DFT results

[optB88-vdW//rev-vdW-DF2] CF₃CO on CO-precovered Rh(111) (4.0 CO/nm²), simulation cell of 1.01 nm² in the surface plane (remark: the same calculation in rev-vdW-DF2 missed its lab check on clean surfaces): formation energy (against H2O(g), CH4(g), HF(g) and H2(g)) = 3.54 eV, change in adsorption energy from the clean surface (positive if weaker) = 0.05 eV
[optB88-vdW//rev-vdW-DF2] atomic N adsorbed on Ru(0001) precovered with 5.9 NH per nm², 1.02 nm² cell (remark: the same calculation in rev-vdW-DF2 missed its lab check on clean surfaces): formation energy (against NH3(g) and H2(g)) = 0.08 eV, change in adsorption energy from the clean surface (positive if weaker) = 0.46 eV
[HSE06 (relaxed in HSE06)] N on O's site in amorphous In-Ga oxide (In:Ga = 1:1), at an O site originally bonded to Ga at 1.82 Å, In at 2.03 Å, Ga at 2.11 Å, Fermi level at the conduction band minimum, against ½N2 and ½O2 (remark: a learned potential made the glass; not checked against measurements, and a related check on crystals missed; one site in one model): formation energy (charge +1) = 5.12 eV
[HSE06] interstitial F in amorphous InGaZnO4, at a site where it rests at charge -1 as a fluoride ion, with F bonded to Zn at 2.03 Å, Zn at 2.06 Å, In at 2.23 Å, Fermi level at the conduction band minimum, against ½F2 (remark: a learned potential made the glass; not checked against measurements; one site in one model): formation energy (charge -1) = -3.54 eV